Computed values

Formula, Symmetry, Case, Method, Bader charge of Zr (mean over 2 atoms 3.3 Å from the defect's centre) [e], Bader charge of O (mean over 2 atoms 3.3 Å from the defect's centre) [e], Bader charge of O (one atom 3.6 Å from the defect's centre) [e], Bader charge of O (one atom 3.7 Å from the defect's centre) [e], Bader charge of O (one atom 3.8 Å from the defect's centre) [e], Bader charge of O (one atom 4.5 Å from the defect's centre) [e]
ZrSiO4, I41/amd, "substitutional fluorine on the oxygen site neighboring an oxygen vacancy, charge +1", DFT-r2SCAN, 2.75, -1.48, -1.49, -1.49, -1.49, -1.47